Calculated properties

crystal & space group & case & method & remark & isotropic part of the ⁸⁹Y hyperfine tensor [MHz] & anisotropic ⁸⁹Y hyperfine parameter b (A∥ = a + 2b) [MHz] \\
\hline
ferroelectric orthorhombic hafnium oxide & - & complex formed by Y replacing Hf and La replacing Hf, charge -1, spin 1/2, about C1 symmetry, nucleus: Y with 7 O at 2.14 to 2.40 Å, part of the defect, 2.23 Å from the atom with the most spin & DD-PBE0 on HSE06 geometries & this charge is never the stable one; the electron may be partly the host's own; the isotropic part lacks core polarization & 7.42 & -0.53 \\
cubic Y2O3 & Ia-3 & Ca on Y's site next to Zr on Y's site, charge -1, spin 1/2, on the Y site with 6 O at a mean 2.28 Å and the Y site with 6 O at a mean 2.28 Å, about C1 symmetry, nucleus: Y with 6 O at 2.27 to 2.33 Å, 3.82 Å from the atom with the most spin & PBEsol on HSE06 geometries & hardly checked against measurements for such a metal; the orbital term is left out, and may be large; the isotropic part lacks core polarization & -24.1 & -1.11 \\